Simulation summary

Q: What does RPBE give for In ad-cluster of 5 atoms on Ru(0001) (without surface reaction) (remark: the same calculation in r2SCAN+rVV10 missed its lab check; a larger cell may hold a lower, longer shape; the heaped form may be barely stable, or a saddle)?
A: The energy of the heaped or upright form less the flat-lying form is 0.66 eV.

Task: estimate the rev-vdW-DF2 result for Ti_2 cluster on low-cristobalite SiO$_{2}$(101) with 4.9 single silanol groups per square nanometre (without surface reaction) (remark: the same calculation in r2SCAN+rVV10 missed its lab check; may include a change of the surface itself; an atom lies within the surface; rests on an intact structure that is metastable against reacting with the surface; the flat form isn't level).
Answer: energy of the heaped or upright form less the flat-lying form 1.36 eV

Q: What does GGA-PBEsol give for iridium cluster (n = 4) on a bare TiN(111) substrate with an titanium-terminated surface (without surface reaction) (remark: the same calculation in r2SCAN+rVV10 missed its lab check; includes a change of the slab's own moment; a larger cell may hold a lower, longer shape; the slab's magnetism may be an artefact)?
A: The energy of the heaped or upright form less the flat-lying form is 3.40 eV.

Q: What does rev-vdW-DF2 give for In_5/hydroxylated α-Al$_{2}$O$_{3}$(0001) with 15.3 μ-OH per nm² (without surface reaction) (remark: the same calculation in r2SCAN+rVV10 missed its lab check; the flat form isn't level)?
A: The energy of the heaped or upright form less the flat-lying form is -0.05 eV.

Task: estimate the rev-vdW-DF2 result for a Sb cluster of 6 atoms on the Si(111) surface, each top Si site bearing a single CH$_{3}$ (without surface reaction) (remark: the same calculation in r2SCAN+rVV10 missed its lab check).
Answer: energy of the heaped or upright form less the flat-lying form -1.94 eV

Task: estimate the r2SCAN+rVV10 result for Ir_3 cluster supported on a MoS$_{2}$ monolayer (without surface reaction) (remark: this method missed its lab check; rests on an intact structure that is metastable against reacting with the surface).
Answer: energy of the heaped or upright form less the flat-lying form -0.25 eV